[r2SCAN+rVV10] C18H10F4I2OS (P-1, triclinic): mean Bader basin volume (C) = 10.6 Å³, mean Bader basin volume (H) = 6.6 Å³, mean Bader basin volume (O) = 17.0 Å³, mean Bader basin volume (S) = 17.3 Å³, mean Bader basin volume (I) = 42.7 Å³, mean Bader basin volume (F) = 15.7 Å³
[r2SCAN+rVV10] USr2Tl3Te6 (C2/m, monoclinic): computed least direct gap = 0.86 eV, computed band gap with spin-orbit coupling = 0.68 eV
[r2SCAN+U] Na3MoF6 (P21/c): distance to the next valence band of its spin = 0.00 eV
[r²SCAN] SnAuHo (P63mc, hexagonal): nearest neighbours (Au–Sn) = 2.80 Å, nearest neighbours (Ho–Au) = 2.96 Å
[r²SCAN] ordered IrGe0.5Si0.5 (P21/c, monoclinic): electrons per atom (filled shells, Si 3p) = 2.7, band centre from the Fermi level (filled shells, Si 3p) = -4.66 eV
[r²SCAN] ZnPdHf2Ge2 (Pmc21, orthorhombic): reflectance (450 nm) = 44 %, reflectance (550 nm) = 50 %, reflectance (633 nm) = 52 %, reflectance (650 nm) = 52 %
[r2SCAN+U shifted to the HSE06 gap] Fe2Mo2O7(SeO3)2·H2O (C2/c, monoclinic): refractive index at long wavelengths = 2.08, electronic permittivity = 4.32, refractive index at 589 nm = 2.16, birefringence at long wavelengths = 0.159, birefringence at 589 nm = 0.172, Abbe number = 18
[r²SCAN] W2SmTlO8 (C2/c, monoclinic): elastic constant (C44) = 55.5 GPa, elastic constant (C55) = 51.8 GPa, elastic constant (C66) = 47.7 GPa, elastic constant (C15) = -1.3 GPa, elastic constant (C25) = 13.4 GPa, elastic constant (C35) = 20.1 GPa